Computed values

r2SCAN meta-GGA predicts that the (10-10) MnY6As2 surface (P-62m, no. 189) (20.2 Å thick film) has a WF of 3.10 eV.

SevenNet-l3i5 (machine-learned potential) predicts that a neutral Al-on-Ti antisite (Al_Ti) in AlPtMo5Ti (Pmm2, no. 25) (relative to the pure elements, supercell of 32 atoms) has an E_form of 0.75 eV.

HSE06 hybrid DFT gives Ni2CoCrS4 (P-42m, no. 111) (remark: doubtful) a largest atomic spin magnetic moment of 2.253 μ_B.

r2SCAN+SOC gives Cd substituting for Mg in Mg2Pd3Sn3 (P63/mcm) (1 in 8) a density of states within about 0.4 eV of the Fermi energy of 0.317 states/eV per atom.

HSE06 hybrid DFT predicts that Ir substituting for Ge in GeS2 (I-42d) (1 in 10) (remark: doubtful) has a calculated max. energy gap near E_F of 0.671 eV. As measured, undoped GeS2 (amorphous) has an optical gap of 3.07 eV.

DFT-LDA gives the (100) Ni4Pd surface (C2/m, no. 12) (7.2 Å thick film) a total magnetic moment per atom of 0.60 Bohr magnetons per atom.

HSE06 hybrid DFT gives a neutral Cl vacancy (V_Cl) in a sheet of CoFCl (36-site supercell) (remark: doubtful) an electron affinity χ of 4.86 eV.

r2SCAN+D3(BJ)-ATM predicts that the (110) half-Heusler RhTiSb surface (6.4 Å thick film) has a specific surface energy of 1.92 J/m^2.

HISS gives the (100) Ag2MgGeSe4 surface (I-4, no. 82) (14.8 Å thick film) a valence band maximum below the vacuum level of 6.95 eV.

DFT (PBEsol) predicts that WMo2Cr (F-43m) (remark: doubtful) has a total magnetic moment per atom of 0.05 Bohr magnetons per atom.

HSE06 hybrid DFT gives the (001) In2Ba2O5 surface (C2/m, no. 12) (5.9 Å thick film) a specific surface energy of 1.15 J/m^2.

DFT-LDA predicts that Cu9Ni3Y (P-1, no. 2) has a density of states within about 0.4 eV of the Fermi energy of 0.525 states/eV per atom.